DFT results

Cs3Ag2PbBr9 (P-3m1) by r2SCAN+rVV10 -> states at Fermi level with spin-orbit coupling 0.34 per eV per atom
Zn2TiF8 (C2/m, No. 12) by r2SCAN shifted to the HSE06 gap -> refractive index at long wavelengths 1.59, electronic permittivity 2.52, refractive index at 589 nm 1.61, birefringence at long wavelengths 0.036, birefringence at 589 nm 0.039, Abbe number 50
Ni3Pt4Zn (I4/mmm, No. 139) by DFT (r2SCAN) -> absorption of a small sphere in water (400 to 700 nm) 14 μm²/μm³, absorption of a small sphere in water (700 to 1350 nm) 3.6 μm²/μm³
BaCuP2O7 (P-1, No. 2) by hybrid DFT (HSE06) -> sizes of the largest moments within atomic spheres (Cu) 0.79 μB